Calculated properties

We ran revTPSS on BaC4Mg3N8 in R-3m, #166 and found that its hole mass (harmonic mean over directions) is 0.916 m_e.
When InO6Sc3 in R-3, #148 is calculated with r2SCAN+D3(BJ), the hole mass (harmonic mean over directions) is 2.454 m_e.
We ran rMGGAC on H2K2SSe in Pm, #6 and found that its hole mass (harmonic mean over directions) is 1.140 m_e.
We ran r²SCAN on Hf3PtS3Se5 in P3m1 and found that its hole mass (harmonic mean over directions) is 0.287 m_e.
We ran PBEsol+U on CuNO3 in R-3c (remark: doubtful) and found that its hole mass (harmonic mean over directions) is 2.754 m_e.
When Al6As5Sb in C222, #21 is calculated with TASK, the hole mass (harmonic mean over directions) is 0.292 m_e.
We ran r²SCAN on CaBiAsO6 in P312 and found that its hole mass (harmonic mean over directions) is 3.920 m_e, its highest zone-centre vibration of the computed cell is 663.4 cm⁻¹ and its energy of mixing from CaBi2O6 and CaAs2O6 in the P-31m structure is 32.29 meV/atom.
When Al2Se5Zn2 in P-3m1, #164 is calculated with TM, the hole mass (harmonic mean over directions) is 0.589 m_e.
We ran r²SCAN on H2La2SeTe in P-6m2, #187 and found that its hole mass (harmonic mean over directions) is 2.095 m_e.
When CdMg2Te4Zn in Amm2, #38 is calculated with r2SCAN+D3(BJ), the hole mass (harmonic mean over directions) is 0.391 m_e.
When F7KLa2 in Cmmm, #65 is calculated with r²SCAN (remark: doubtful), the hole mass (harmonic mean over directions) is 2.393 m_e.
We ran LDA on Cd2GeN4Si in I-4, #82 and found that its hole mass (harmonic mean over directions) is 1.008 m_e.
When Hg2InKSe4 in I222, #23 is calculated with vdW-DF3-opt2, the hole mass (harmonic mean over directions) is 1.131 m_e.
When HIOTh in R-3m, #166 is calculated with rVV10, the hole mass (harmonic mean over directions) is 1.136 m_e, the shear modulus (Hill average) is 27.24 GPa, the Young's modulus (Hill average) is 68.48 GPa, the elastic constant C11 is 148.7 GPa and the elastic constant C12 is 35.75 GPa.
When AlCaGeH in P3m1, #156 is calculated with LDA (VWN), the hole mass (harmonic mean over directions) is 0.315 m_e.
We ran r²SCAN on GaGe3Lu3O14Si in C2/m, #12 and found that its hole mass (harmonic mean over directions) is 1.756 m_e and its highest zone-centre vibration of the computed cell is 845.0 cm⁻¹.
We ran PBEsol on BaO12Sn4Sr3 in P4/mmm, #123 and found that its hole mass (harmonic mean over directions) is 1.167 m_e, its shear modulus (Hill average) is 94.68 GPa, its Young's modulus (Hill average) is 236.3 GPa, its elastic constant C11 is 302.1 GPa and its elastic constant C12 is 83.88 GPa.
We ran PBEsol on BaBiFSr in P4/nmm, #129 and found that its hole mass (harmonic mean over directions) is 0.562 m_e, its shear modulus (Hill average) is 12.47 GPa, its Young's modulus (Hill average) is 32.72 GPa, its elastic constant C11 is 44.07 GPa and its elastic constant C12 is 20.83 GPa.
When CdSb2 in P43212 is calculated with r2SCAN+D3(BJ), the hole mass (harmonic mean over directions) is 0.393 m_e.
We ran TASK on CaLi2Se2 in P-3m1, #164 and found that its hole mass (harmonic mean over directions) is 0.629 m_e.
We ran LDA on AsKSn in P3m1, #156 and found that its hole mass (harmonic mean over directions) is 0.304 m_e, its shear modulus (Hill average) is 17.46 GPa, its Young's modulus (Hill average) is 44.14 GPa, its elastic constant C11 is 67.95 GPa and its elastic constant C12 is 19.42 GPa.
When Be2Cd2SeTe3 in Fmm2, #42 is calculated with PBEsol, the hole mass (harmonic mean over directions) is 0.241 m_e, the shear modulus (Hill average) is 23.15 GPa, the Young's modulus (Hill average) is 60.57 GPa, the Poisson's ratio (Hill average) is 0.308 and the longitudinal speed of sound in a polycrystal is 3.868 km/s.
When Y2S2Se in Immm is calculated with r²SCAN, the hole mass (harmonic mean over directions) is 0.703 m_e.
When Cl6InMgRb in P312, #149 is calculated with PBEsol (remark: doubtful), the hole mass (harmonic mean over directions) is 2.274 m_e.
We ran r²SCAN on BaCl6LaNa in P3, #143 (remark: doubtful) and found that its hole mass (harmonic mean over directions) is 1.121 m_e.
When Cs2PtS2 in Immm, #71 is calculated with r²SCAN, the hole mass (harmonic mean over directions) is 1.131 m_e.
We ran LDA on Ag3As6C6Co in P-31m, #162 (remark: doubtful: it relaxed to a cell whose proportions differ from the given one's by over 8%) and found that its hole mass (harmonic mean over directions) is 1.284 m_e, its elastic constant C11 is -25.38 GPa, its elastic constant C12 is 67.38 GPa, its elastic constant C13 is 25.27 GPa and its elastic constant C33 is 62.18 GPa.
We ran r²SCAN on Cd4SSeTe2 in I-42m, #121 and found that its hole mass (harmonic mean over directions) is 0.233 m_e.
When Cs2K2Mg4P3Sb in I4mm, #107 is calculated with LDA, the hole mass (harmonic mean over directions) is 0.621 m_e, the shear modulus (Hill average) is 15.32 GPa, the Young's modulus (Hill average) is 38.64 GPa, the elastic constant C11 is 66.79 GPa and the elastic constant C12 is 8.88 GPa.
We ran r²SCAN on Hg2Mg3Te5 in R3m, #160 and found that its hole mass (harmonic mean over directions) is 0.195 m_e.
We ran r²SCAN on As2Ca4HI in R-3m, #166 and found that its hole mass (harmonic mean over directions) is 0.982 m_e.
When CsSiO6I in P312 is calculated with r²SCAN (remark: doubtful), the hole mass (harmonic mean over directions) is 2.816 m_e.